{"formula": "diffusion of thorium along the Σ3 (112)[1-10] symmetrical tilt grain boundary in face-centered cubic iridium", "xc": "RPBE", "remark": "the same calculation in r2SCAN missed its lab check", "energy of the substitutional Th above the most stable state of Th there [eV]": 0.21, "energy of the pair of substitutional Th and a vacancy on Ir sites above the most stable state of Th there [eV]": 0.00}